According to PBE, InAlPBi [R3m] has a near-Fermi-level density of states (DOS, window half-width ≈ 0.2 eV) of 0.232 states/eV per atom and a Fermi-surface average of v_F of 4.155 10⁵ m/s.